Computed values

r²SCAN shifted to the HSE06 gap gives Bi1 Cd1 O3 (No. 146) a theoretical absorption edge offset above E_g of 0.59 eV, a direct absorption edge (α = 10 μm⁻¹) of 2.37 eV, a 589 nm absorption coefficient due to k-conserving transitions of 0.00 per μm and an ideal PCE at 0.5 μm absorber thickness (direct transitions only) of 10.4 %.

r²SCAN+rVV10 shifted to the HSE06 gap predicts that Ca3Te2Se (P-3m1) has a theoretical absorption edge offset above E_g of 1.08 eV, a direct absorption edge (α = 10 μm⁻¹) of 3.61 eV, a 589 nm absorption coefficient due to k-conserving transitions of 0.00 per μm and an ideal PCE at 0.5 μm absorber thickness (direct transitions only) of 1.2 %.

r²SCAN shifted to the HSE06 gap predicts that BaPt2S3 (P41212) has a theoretical absorption edge offset above E_g of 0.18 eV, a direct absorption edge (α = 10 μm⁻¹) of 2.87 eV, a 589 nm absorption coefficient due to k-conserving transitions of 0.00 per μm and an ideal PCE at 0.5 μm absorber thickness (direct transitions only) of 12.1 %.

r²SCAN shifted to the HSE06 gap predicts that N1 Nd3 S3 (No. 62) (remark: 4f levels left out) has a theoretical absorption edge offset above E_g of 0.59 eV, a direct absorption edge (α = 10 μm⁻¹) of 3.23 eV, a 589 nm absorption coefficient due to k-conserving transitions of 0.00 per μm and an ideal PCE at 0.5 μm absorber thickness (direct transitions only) of 9.3 %.